DFT results

[r2SCAN0] Cd5ZnSe2Te4 (space group P3m1), As substituting for Te (site 2 of 4), 1 in 16: calculated energy of the lowest unoccupied state relative to the highest occupied state = 0.000 eV
[rev-vdW-DF2] HfZrCTe (space group P-3m1), (11-20) surface, 8.7 Å film (remark: doubtful: it includes the strain energy of another functional's geometry): surface energy = 1.82 J/m^2
[MACE-MPA-0 (machine-learned potential)] In2PdIrMg4 (space group P-6m2): incompressibility = 72 GPa
[GAM] roquesite (copper indium sulfide), Hf_Cu, site fraction 1/8 (remark: doubtful: it includes the strain energy of another functional's geometry): substitution energy = 1.60 eV
[rVV10] palladium selenite (PdSeO3) (space group C2/m), two-dimensional (2D) nanosheet, 3-layer stack: EA = 4.56 eV
[HSE06] Zn2Cd5STe6 (space group P1), neutral S_Te (site 1 of 6), 28 atoms/cell: calculated maximum bandgap in the neighbourhood of the Fermi energy = 1.490 eV, calculated energy of the lowest unoccupied state relative to the highest occupied state = 1.490 eV
[PBEsol] CmPd3, (111) film, about 7 Å thick, with Hf for the outermost Cm: nearest-neighbor distance averaged over all atoms = 2.780 angstrom, z_max − z_min of the atomic positions = 4.561 angstrom, nearest-neighbor distance between a substituted site and the rest of the film = 2.720 angstrom
[r²SCAN] MoW3Ge2Si6 (space group C2/m), neutral V_Ge, 36-atom cell, chemical potentials of the pure elements: energy of formation = 1.78 eV
[MS-B86bl] ordered Si0.5Ge0.25Sn0.25 (space group Imm2): DOS within ~0.4 eV of E_F = 0.040 states/eV per atom
[r²SCAN] Sc2Pd4ZnIn (space group R-3m), Hf substituting for Sc, 1 in 8: substitution energy = 0.49 eV
[HSE12] Ga3PdSc4(110) surface (space group P4/mmm), film thickness 4.7 Å (remark: doubtful: the k-mesh, or the interpolation on it, may be too coarse): WF = 3.89 eV
[r2SCAN+rVV10] CrRh2Ni5 (space group Pbam), neutral Ni vacancy (site 3 of 3), 32-atom cell: DOS within ~0.4 eV of E_F = 1.280 states/eV per atom, spin polarisation near the Fermi level = -3.86 %, highest spin moment of any atom = 2.225 μB